Simulation summary

compound & space group & system & method & result & expt. \\
\hline
akimotoite (magnesium metasilicate) & R$\bar{3}$ & -2% biaxial strain in the (0001) plane & rigid-ion Morse (force field) & energy relative to the unstrained structure 11.76 meV per atom; mean in-plane stress σ$_{∥}$ (positive = tensile) -10.58 GPa & - \\
As$_{5}$O$_{12}$Sb$_{3}$ & P1 & - & PBE+D3(BJ) & volume per atom 16.3 Å³/atom & - \\
Mn2PtPd5 & P4/mmm & +1.6% biaxial strain in the (110) plane & LDA & DOS within ~0.2 eV of E$_{F}$ 1.089 states/eV per atom; spin polarisation in the vicinity of the Fermi level 7.72 %; highest spin moment of any atom 3.751 μ_B & - \\
Heusler AlRu$_{2}$Ta & Fm$\bar{3}$m & - & PBE & formation energy per atom -0.75 eV per atom & - \\
rocksalt silver monofluoride & Fm$\bar{3}$m & - & LDA & Fermi-surface average of v$_{F}$ 2.161 10⁵ m/s & - \\
MoReS2Se2 & Cm & - & PBE+D3(BJ) & volume per atom 18.1 Å³/atom & - \\
3C-SiC & F-43m & +1.5% uniaxial strain along [110] & WC & hole effective mass (harmonic mean over directions) 0.485 m_0 & unstrained SiC (3C, F-43m): hole mass 0.45 m_e \\
BiS$_{3}$Sb & - & freestanding sheet & LDA & calculated direct band gap 1.146 eV & - \\